DFT results

Formula & Symmetry & Case & Method & Electron work function [eV] \\
\hline
(001) BiNi$_{2}$O$_{10}$Sr$_{5}$ surface & I4/mmm, #139 & SrBiO$_{2}$-terminated, with O beneath & r²SCAN & 3.14 \\
Zr3TiN & C2/m & (110) surface, ending in N over Ti & r²SCAN & 3.98 \\
(100) In$_{5}$MgY$_{6}$ surface & Cmmm, #65 & In5MgY6-terminated, with In5MgY6 beneath & r²SCAN & 3.63 \\
(110) gamma′-Co$_{3}$Ti surface & - & terminated by half a layer of Co, with TiCo beneath & r²SCAN & 4.44 \\
(010) D0a Ni$_{3}$Ta surface & - & terminated by half a layer of Ni, with TaNi beneath & r²SCAN & 4.50 \\
(110) Ag$_{2}$CuS$_{4}$Sb surface & I$\bar{4}$2m, #121 & CuSbS$_{2}$-terminated, with Ag$_{2}$S$_{2}$ beneath & r²SCAN & 5.66 \\
(0001) Ga$_{2}$Mg$_{3}$PdY$_{3}$ surface & P$\bar{6}$2m, #189 & Y$_{3}$Pd-terminated, with Mg$_{3}$Ga$_{2}$ beneath & r²SCAN & 3.17 \\
(100) LaMn$_{7}$O$_{12}$ surface & Im$\bar{3}$, #204 & terminated by half a layer of O, with LaMn$_{3}$O$_{4}$ beneath & r²SCAN & 3.90 \\
(011) In$_{2}$Mg$_{5}$Sc surface & Amm2, #38 & MgIn-terminated, with ScMg beneath & r²SCAN & 4.00 \\
(10$\bar{1}$) AsS$_{2}$Sb$_{2}$ surface & C2/m, #12 & S-terminated, with Sb beneath & r2SCAN+rVV10 & 5.38 \\
(10$\bar{1}$0) CoGa$_{2}$Hf$_{6}$ surface & P$\bar{6}$2m, #189 & Hf-terminated, with Ga beneath & r²SCAN & 4.06 \\
(100) AgPd$_{3}$Pt$_{2}$ surface & P4/mmm, #123 & terminated by half a layer of Pd, with Pt$_{2}$Ag beneath & r²SCAN & 4.82 \\
(112) AlSi$_{3}$Sr$_{2}$Zn$_{4}$ surface & P$\bar{4}$m2, #115 & ZnSi-terminated, with Sr$_{2}$Zn$_{2}$AlSi beneath & r²SCAN & 3.75 \\
(310) N$_{4}$TiW$_{3}$ surface & Pm$\bar{3}$m, #221 & terminated by half a layer of W$_{2}$N$_{2}$, with TiWN$_{2}$ beneath & r²SCAN & 4.78 \\
(001) Pd$_{4}$Sc$_{5}$Si$_{6}$ surface & Immm, #71 & Sc-terminated, with 2 Pd beneath & r²SCAN & 3.46 \\
(111) CuNiPtSc surface & Pmmm, #47 & CuNiPtSc-terminated, with CuNiPtSc beneath & r²SCAN & 4.40 \\